Simulation summary

formula; symmetry; case; method; remark; result
InBiTe₂; R3m, No. 160; -; DFT-PBEsol; -; formation energy from the elements -0.19 eV per atom
Ti3Pt3Ge2C; I-4m2; -; DFT (r2SCAN); -; softest optical mode frequency at q = 0 (negative if unstable) 70.72 cm⁻¹
MgYIr2Ga2; P-3m1; -2% biaxial strain in the (0001) plane; r2SCAN+D3(BJ)-ATM+SOC; -; calculated band gap 0.00 eV
PNO2Br6; C2/m; -; r2SCAN+D3(BJ); -; formation energy from the elements -0.24 eV per atom
CsNO3; Pmmn; -; DFT (r2SCAN); -; longest center-to-vertex distance in the N coordination polyhedron 1.257 Å
BiSbSTe2; Cm; +2% uniaxial strain along [010]; PET-OMAD-S+D3(BJ) (machine-learned potential); without LO-TO splitting; ω_max(Γ) 217 cm⁻¹
Rb₄H₃Cl; Pm3̄m, No. 221; -; G0W0+BSE; -; n_BSE(589 nm) 1.702
MgHf₂B₆; P6/mmm, No. 191; -; PET-MAD-S 1.6 (machine-learned potential); -; formation energy from the elements -0.78 eV per atom